compound & theory & remark & bond strength as the dissociation enthalpy at T = 298 K [kJ mol⁻¹] \\
\hline
gas-phase reaction BiBr → Bi + Br & ωB97M(2)//PBE0-D3(BJ) & not checked against measurements; spin-orbit coupling is treated only roughly & 247.7 \\